Simulation summary

Crystal & System & Theory & Remark & ⁷¹Ga quadrupolar coupling constant C_Q [MHz] & Electric-field-gradient (EFG) asymmetry η \\
\hline
amorphous InGaZnO4 of low density (5.53 g/cm³) & Ga atom (bonded to 4 O at 1.83 to 1.86 Å) (the lower in coupling of 2 such), defect-free, quenched sample 4 & r2SCAN meta-GGA & such values missed their lab check; a learned potential made the glass & -12.1 & 0.54 \\